First-principles data

When Sc2Ni3IrSi4 (P-4m2) is calculated with r2SCAN meta-GGA, the real permittivity ε′ at 633 nm is 1.7 and the absorptive part ε2 of the complex permittivity for 633 nm light is 16. We ran r2SCAN meta-GGA on Ti4AlPN2 (P-6m2) and found that its real permittivity ε′ at 633 nm is 6.1 and its absorptive part ε2 of the complex permittivity for 633 nm light is 22. We ran r2SCAN meta-GGA on SrPt4Ga2 (P42/mnm) and found that its real permittivity ε′ at 633 nm is 4.7 and its absorptive part ε2 of the complex permittivity for 633 nm light is 21. We ran r2SCAN meta-GGA on MoIr5 (Cmmm) and found that its real permittivity ε′ at 633 nm is -15 and its absorptive part ε2 of the complex permittivity for 633 nm light is 46. We ran r2SCAN meta-GGA on Mg2Rh3In (P4/mmm) and found that its real permittivity ε′ at 633 nm is -3.8 and its absorptive part ε2 of the complex permittivity for 633 nm light is 15. We ran r2SCAN meta-GGA on Hf2TaRh5 (Pbam) and found that its real permittivity ε′ at 633 nm is 5.9 and its absorptive part ε2 of the complex permittivity for 633 nm light is 23. We ran r2SCAN meta-GGA on YPt5Ge2 (Immm) and found that its real permittivity ε′ at 633 nm is 0.92 and its absorptive part ε2 of the complex permittivity for 633 nm light is 24. We ran r2SCAN meta-GGA on Sc2Rh12P7 (P-6) and found that its real permittivity ε′ at 633 nm is 7.2 and its absorptive part ε2 of the complex permittivity for 633 nm light is 21. We ran r2SCAN meta-GGA on YZrGa4 (Immm) and found that its real permittivity ε′ at 633 nm is 3.8 and its absorptive part ε2 of the complex permittivity for 633 nm light is 18. When Cu2Ag3Au4 (C2/m) is calculated with r2SCAN meta-GGA, the real permittivity ε′ at 633 nm is -12 and the absorptive part ε2 of the complex permittivity for 633 nm light is 3.8. We ran r2SCAN meta-GGA on YHfPt (P4/nmm) and found that its real permittivity ε′ at 633 nm is -0.87 and its absorptive part ε2 of the complex permittivity for 633 nm light is 19. We ran r2SCAN meta-GGA on ZrIn2Sb (P4mm) and found that its real permittivity ε′ at 633 nm is -5.8 and its absorptive part ε2 of the complex permittivity for 633 nm light is 29.